When rhombohedral La2MnIr3 (#166) is calculated with HSEsol, the density of states within about 0.4 eV of the Fermi energy is 0.488 states/eV per atom, the electron spin polarization in an energy window around EF is 4.72 % and the largest local magnetic moment (spin contribution) is 4.141 Bohr magnetons.
We ran PBEsol on Ni substituting for Co (site 3 of 3) in Co3PtAl4 (P4/mmm) (1 in 12) and found that its density of states within about 0.4 eV of the Fermi energy is 0.500 states/eV per atom.
When Zr3Fe2Si3 (Cmcm) is calculated with PBEsol, the density of states within about 0.4 eV of the Fermi energy is 0.831 states/eV per atom.
When Mn2Co3Ge (Cmmm) is calculated with SevenNet-l3i5 (machine-learned potential), the maximum zone-centre vibrational frequency of the computational cell is 281.5 cm^-1.
We ran r2SCAN on a neutral vacant sodium site in rhombohedral NaBiF6 (#148) (supercell of 32 atoms) and found that its calculated maximum gap around the Fermi energy is 3.723 eV and its calculated energy separation between the highest filled and lowest empty states is 0.000 eV.
When a cadmium-for-manganese substitution in hexagonal Nb3MnS6 (#182) (1 of 4 replaced) is calculated with OFR2, the density of states within about 0.4 eV of the Fermi energy is 0.372 states/eV per atom, the electron spin polarization in an energy window around EF is 39.13 %, the net spin magnetic moment per cell is 12.42 Bohr magnetons and the largest local magnetic moment (spin contribution) is 4.073 Bohr magnetons.
We ran AM05 on a strontium-for-lanthanum substitution in rhombohedral Mg9LaY2 (#166) (1 of 4 replaced) (remark: doubtful: it includes the strain energy of another functional's geometry) and found that its energy of substitution is -0.04 eV.
We ran HSE06 on the tetragonal YNi2Al2(100) surface (#139) (5.9 Å thin film) and found that its E_vac − EF is 4.01 eV.
We ran HSE06 on monoclinic Rb2Se5 (#12) and found that its unit-cell parameter a is 11.14 angstrom, its unit-cell parameter b is 8.624 angstrom, its lattice parameter c is 5.179 angstrom, its ρ_calc is 4.154 g cm⁻³, its mean NN distance is 2.724 angstrom and its angle β between the conventional lattice vectors a and c is 114.6 °.
When the cubic Ba2CaRuO6(110) surface (#225) (8.8 Å thin film) is calculated with HSE06 (remark: not the ground state), the net magnetic moment μ is 0.20 μB/atom.
When the tetragonal BaPd2InAl(100) surface (#129) (6.8 Å thin film) is calculated with mBEEF, the density of states within about 0.2 eV of the Fermi energy is 0.538 states/eV per atom.
We ran r2SCAN on a film, in (001) orientation, of FeCo6Ni2 (ca. 10 Å thick, in the ordered crystal's own setting, outermost Co sites occupied by Pt) and found that its net magnetic moment μ is 1.38 μB/atom.
We ran optPBE-vdW on a film, in (110) orientation, of Ca5PdAu4 (roughly 8 Å in thickness, outermost Au sites occupied by Cu) and found that its E_vac − EF is 3.03 eV.
When Fe substituting for Al in PdAl2 (Fm-3m) (1 in 16) is calculated with HISS, the density of states within about 0.4 eV of the Fermi energy is 0.329 states/eV per atom, the electron spin polarization in an energy window around EF is 0.10 %, the net spin magnetic moment per cell is 3.154 Bohr magnetons and the largest local magnetic moment (spin contribution) is 3.225 Bohr magnetons.
We ran HSE06 on a neutral vacant platinum site (site 4 of 4) in tetragonal YSc2Pt9 (#123) (24-atom supercell, referenced to the pure elements) (remark: doubtful: it includes the strain energy of another functional's geometry) and found that its formation energy is 1.79 eV.
We ran TASK on trigonal Pb2CdI6 (#162) and found that its CBM effective mass is 0.83 m0.